DFT results

Calculations on a surface F atom (bonded to Al; level with the surface's top heavy atom; one of 7 alike) of fluorinated α-Al2O3(0001), with 5.1 terminal F and 5.1 bridging F per nm² with r2SCAN+rVV10 yield a bond distance R(F–Al) of 1.63 Å.